- VCrB2 [C2/m, monoclinic], superlattice with a 2 + 2 repeat: BEEF-vdW (remark: doubtful: it includes the strain energy of another functional's geometry) E_form -0.68 eV per atom
- Ta4AuGa [I422, tetragonal]: MACE-MPA-0 (machine-learned potential) E_form -0.06 eV per atom
- SrY2Se2S2 [P2, monoclinic], superlattice with a 2 + 2 repeat: vdW-DF3-opt2 (remark: doubtful: it includes the strain energy of another functional's geometry) E_form -2.14 eV per atom
- ScCoBC [Pmm2, orthorhombic], superlattice with a 3 + 3 repeat: WC (remark: doubtful: it includes the strain energy of another functional's geometry) E_form -0.35 eV per atom
- Ni2BC [Amm2, orthorhombic], superlattice with a 1 + 1 repeat: HSE06 hybrid DFT E_form 0.20 eV per atom
- Ru2BiSb [P21/c, monoclinic], superlattice with a 2 + 2 repeat: DFT (PBEsol) E_form 0.11 eV per atom
- Ba2AgIrS4 [Amm2, orthorhombic], superlattice with a 2 + 2 repeat: DFT (PBEsol) E_form -1.10 eV per atom
- TaMo3 [P4/mmm, tetragonal]: optB86b-vdW E_form -0.12 eV per atom
- TaAl2 [Pnma]: optB86b-vdW (remark: doubtful: it includes the strain energy of another functional's geometry) E_form -0.26 eV per atom
- TaOF2 [P4/mmm, tetragonal]: HSE06 hybrid DFT (remark: doubtful: it includes the strain energy of another functional's geometry) E_form -2.81 eV per atom
- TaVPd [P4mm, tetragonal], superlattice with a 1 + 1 repeat: AM05 (remark: doubtful: it includes the strain energy of another functional's geometry) E_form -0.20 eV per atom
- PbMgSnTe3 [P3m1, trigonal]: PET-OMat-S (machine-learned potential) E_form -0.50 eV per atom
- Ni6SiGe [Fm-3m, cubic], superlattice with a 1 + 1 repeat: MACE-MPA-0 (machine-learned potential) E_form -0.35 eV per atom
- Ca2Al2Ga2SnGe [Cmm2], 2 + 2 superlattice: DFT-LDA (remark: doubtful: it includes the strain energy of another functional's geometry) E_form -0.31 eV per atom
- Cd2MgSe2Te [Imm2, orthorhombic]: DFT-LDA (remark: doubtful: it includes the strain energy of another functional's geometry) E_form -0.65 eV per atom
- MgCuAgSnTe4 [P2], 2 + 2 superlattice: r2SCAN meta-GGA E_form -0.38 eV per atom
- BaMg2CuIn [I4mm, tetragonal]: MACE-MPA-0 (machine-learned potential) E_form -0.17 eV per atom
- ZrTiSe2S2 [Cm, monoclinic], superlattice with a 1 + 1 repeat: r²SCAN+D3(BJ) E_form -1.57 eV per atom
- La2Lu2SiGeO [P4/mmm, tetragonal], superlattice with a 2 + 2 repeat: r2SCAN meta-GGA E_form -1.53 eV per atom
- PtAuNiGa [P4/mmm, tetragonal], superlattice with a 2 + 2 repeat: optB88-vdW (remark: doubtful: it includes the strain energy of another functional's geometry) E_form -0.16 eV per atom
- LaAu2Sn2 [P4/nmm, tetragonal]: OFR2 (remark: doubtful: it includes the strain energy of another functional's geometry) E_form -0.65 eV per atom
- Cd5Y [Cmmm, orthorhombic]: vdW-DF-cx (remark: doubtful: it includes the strain energy of another functional's geometry) E_form -0.22 eV per atom
- K6OS2 [P-3m1, trigonal]: optB88-vdW (remark: doubtful: it includes the strain energy of another functional's geometry) E_form -1.38 eV per atom
- Rh2AlGa [R-3m, rhombohedral], superlattice with a 4 + 4 repeat: r2SCAN meta-GGA E_form -0.95 eV per atom